Crystal, Space group, Functional, Result
KCuO2, P4/mbm, r²SCAN+U, "lattice thermal conductivity along the a axis at room temperature from the Boltzmann transport equation with r2SCAN+U 3.13 W m-1 K-1; b-axis lattice thermal conductivity κl at room temperature from Boltzmann transport theory at the r²SCAN+U level 3.13 W m-1 K-1; lattice thermal conductivity along the c axis at room temperature (BTE, r2SCAN+U) 31.13 W m-1 K-1; lattice thermal conductivity along the most conductive direction at room temperature (BTE, r2SCAN+U) 31.13 W m-1 K-1; MFP above which phonons contribute half of κL at room temperature from the Boltzmann transport equation with r²SCAN+U 12.9 nm; average lattice thermal conductivity of the isotopically pure crystal at room temperature (BTE, r2SCAN+U) 12.65 W m-1 K-1"
ZrPtGe, F-43m, r2SCAN, density ρ 10.16 g/cm^3; formation energy ΔEcp relative to the most competing phases -225 meV per atom; E_coh per atom 6.20 eV atom⁻¹